First-principles data

At the DFT-HSE06 level, rubidium nickel gold sulfide (RbNiAuS2) (space group C2/m) shows a theoretical band gap of 2.6 eV.
According to DFT-r2SCAN, cobalt vanadium oxide (CoVO3) (space group P-1) has a volume of 10 Å³/atom.